DFT results

Within r2SCAN meta-GGA, HfBi (P213, No. 198) is found to have a 5d-projected local density of states at the Fermi level per eV per hafnium atom of 0.66, a 6s-projected local density of states at the Fermi level per eV per bismuth atom of 0.016 and a 6p-projected local density of states at the Fermi level per eV per bismuth atom of 0.13.

Within r2SCAN meta-GGA, SrLaZn2 (P4/mmm, No. 123) is found to have a 4d-projected local density of states at the Fermi level per eV per strontium atom of 0.58, a 5d-projected local density of states at the Fermi level per eV per lanthanum atom of 1.04, a 4f-projected local density of states at the Fermi level per eV per lanthanum atom of 0.15 and a 3d-projected local density of states at the Fermi level per eV per zinc atom of 0.008.

CaTa4S8 (P63/mmc, No. 194) was studied in r2SCAN meta-GGA, where its 3d-projected local density of states at the Fermi level per eV per calcium atom equals 0.077, its 5d-projected local density of states at the Fermi level per eV per tantalum atom equals 0.68 and its 3p-projected local density of states at the Fermi level per eV per sulfur atom equals 0.079.

Within r2SCAN meta-GGA, Ca3PdGe3 (Cmcm) is found to have a 3d-projected local density of states at the Fermi level per eV per calcium atom of 0.23, a 4d-projected local density of states at the Fermi level per eV per palladium atom of 0.26, a 4s-projected local density of states at the Fermi level per eV per germanium atom of 0.047 and a 4p-projected local density of states at the Fermi level per eV per germanium atom of 0.37.

Sc2MnZn3 (P63/mmc) was studied in r2SCAN meta-GGA, where its 3d-projected local density of states at the Fermi level per eV per scandium atom equals 1.10, its 3d-projected local density of states at the Fermi level per eV per manganese atom equals 0.58 and its 3d-projected local density of states at the Fermi level per eV per zinc atom equals 0.015.

Ta2NiPd6 (P42/mnm, No. 136) was studied in r2SCAN meta-GGA, where its 5d-projected local density of states at the Fermi level per eV per tantalum atom equals 0.79, its 3d-projected local density of states at the Fermi level per eV per nickel atom equals 0.43 and its 4d-projected local density of states at the Fermi level per eV per palladium atom equals 0.20.

La2Ni4PtGe3 (P-4m2, No. 115) was studied in r2SCAN meta-GGA, where its 5d-projected local density of states at the Fermi level per eV per lanthanum atom equals 0.60, its 4f-projected local density of states at the Fermi level per eV per lanthanum atom equals 0.086, its 3d-projected local density of states at the Fermi level per eV per nickel atom equals 0.75, its 5d-projected local density of states at the Fermi level per eV per platinum atom equals 0.53, its 4s-projected local density of states at the Fermi level per eV per germanium atom equals 0.046 and its 4p-projected local density of states at the Fermi level per eV per germanium atom equals 0.51.

Within r2SCAN meta-GGA, VW2MnB4 (Pmm2, No. 25) is found to have a 3d-projected local density of states at the Fermi level per eV per vanadium atom of 0.82, a 5d-projected local density of states at the Fermi level per eV per tungsten atom of 0.48, a 3d-projected local density of states at the Fermi level per eV per manganese atom of 0.52 and a 2p-projected local density of states at the Fermi level per eV per boron atom of 0.066.